{"compound": "La2Sm3CuBi3", "space_group": "P63/mcm", "method": "DFT (PBEsol)", "f-electron excitation energy to the unoccupied bands in the Hubbard-I approximation [eV]": 5.6}
{"compound": "NbRbF6", "space_group": "No. 80", "method": "DFT (PBE)", "density ρ [g/cm^3]": 1.70, "signed distance to the hull of all other phases (positive above) [meV/atom]": 52, "cohesive energy (E_coh) [eV/atom]": 4.98}
{"compound": "NbScSr2O6", "space_group": "No. 225", "method": "HSE06 hybrid DFT", "calculated bandgap [eV]": 4.3}
{"compound": "tavorite-type FeSO5H", "method": "r2SCAN meta-GGA", "calculated bandgap [eV]": 1.8}
{"compound": "CrNaF4", "space_group": "No. 14", "method": "r2SCAN meta-GGA", "calculated bandgap [eV]": 2.7}
{"compound": "CuVBr4", "space_group": "P2/c", "method": "r²SCAN+U+rVV10", "mean atomic volume [Å³/atom]": 26}
{"compound": "Sn3Ti5Si", "space_group": "No. 193", "method": "r2SCAN meta-GGA", "enthalpy of formation [eV/atom]": -0.5}
{"compound": "Ga3Zn2Cu3S8", "space_group": "No. 16", "method": "HSE06 hybrid DFT", "calculated direct band gap [eV]": 2.04}